Simulation summary

crystal & space group & case & theory & remark & result \\
\hline
β-Ga₂O₃ & - & Sn–Zn complex (Sn_Ga–Zn_Ga), lowest-energy configuration for each charge state & r2SCAN & the pair may not be bound; not checked against measurements & relaxation volume (charge +2, Fermi level at the valence band top) 10.0 Å³; relaxation volume (charge +2, Fermi level at the conduction band bottom) 24.4 Å³ \\
monoclinic ZrO₂ & - & Al–Ga complex (Al_Zr–Ga_Zr), lowest-energy configuration for each charge state & r2SCAN & not checked against measurements & relaxation volume (charge 0) -3.7 Å³; slope of the formation energy with tensile biaxial strain in the (001) plane (charge 0) 237 meV/%; slope of the formation energy with tensile strain under uniaxial stress along [100] (charge 0) 60 meV/% \\
HfO2 & Pca21 & Mg on Hf's site next to Mg on Hf's site, in its lowest form at each charge & HSE06 & not checked against measurements & relaxation volume (charge -2, Fermi level at the valence band top) 4.6 Å³; relaxation volume (charge -2, Fermi level at the conduction band bottom) 1.8 Å³; slope of the formation energy with tensile biaxial strain in the (001) plane (charge -2, Fermi level at the valence band top) 6 meV/%; slope of the formation energy with tensile strain under uniaxial stress along [100] (charge -2, Fermi level at the valence band top) 71 meV/% \\
4H-SiC & P6₃mc, hexagonal & Cl–Ga complex (Cl_C–Ga_Si), lowest-energy configuration for each charge state & HSE06 & not checked against measurements & relaxation volume (charge +1, Fermi level at the valence band top) 14.7 Å³; relaxation volume (charge +1, Fermi level at the conduction band bottom) 15.0 Å³; slope of the formation energy with tensile biaxial strain in the (001) plane (charge +1, Fermi level at the valence band top) -467 meV/%; slope of the formation energy with tensile strain under uniaxial stress along [100] (charge +1, Fermi level at the valence band top, minimum over orientations) -193 meV/%; slope of the formation energy with tensile strain under uniaxial stress along [100] (charge +1, Fermi level at the valence band top, maximum over orientations) -169 meV/% \\
alpha-Al₂O₃ & - & Ca–F complex (Ca_Al–F_O), lowest-energy configuration for each charge state & HSE06 & not checked against measurements & relaxation volume (charge +1, Fermi level at the valence band top) 13.4 Å³; relaxation volume (charge +1, Fermi level at the conduction band bottom) 21.6 Å³ \\
c-Si & - & Se–O complex (Se_Si–Oᵢ), lowest-energy configuration for each charge state & DD-r²SCAN & - & relaxation volume (charge +1, Fermi level at the valence band top) 16.5 Å³; relaxation volume (charge +1, Fermi level at the conduction band bottom) 13.8 Å³; slope of the formation energy with tensile biaxial strain in the (001) plane (charge +1, Fermi level at the valence band top, minimum over orientations) -139 meV/%; slope of the formation energy with tensile biaxial strain in the (001) plane (charge +1, Fermi level at the valence band top, maximum over orientations) -110 meV/%; slope of the formation energy with tensile strain under uniaxial stress along [110] (charge +1, Fermi level at the valence band top, minimum over orientations) -114 meV/%; slope of the formation energy with tensile strain under uniaxial stress along [110] (charge +1, Fermi level at the valence band top, maximum over orientations) -16 meV/% \\
wurtzite ZnO & - & S interstitial defect, in the lowest-lying minimum on its diffusion path & PBEsol & a rival form or path lies close; not checked against measurements & relaxation volume (charge +2, Fermi level at the valence band top) 28.2 Å³; relaxation volume (charge +2, Fermi level at the conduction band bottom) 31.3 Å³ \\
zincblende InP & F4̄3m, cubic & Nb replacing In, lowest-energy configuration for each charge state & DD-r²SCAN & - & relaxation volume (charge +1, Fermi level at the valence band top) -2.3 Å³; relaxation volume (charge +1, Fermi level at the conduction band bottom) 11.8 Å³; slope of the formation energy with tensile biaxial strain in the (001) plane (charge +1, Fermi level at the valence band top, minimum over orientations) 3 meV/%; slope of the formation energy with tensile biaxial strain in the (001) plane (charge +1, Fermi level at the valence band top, maximum over orientations) 22 meV/%; slope of the formation energy with tensile strain under uniaxial stress along [110] (charge +1, Fermi level at the valence band top, minimum over orientations) 1 meV/%; slope of the formation energy with tensile strain under uniaxial stress along [110] (charge +1, Fermi level at the valence band top, maximum over orientations) 11 meV/% \\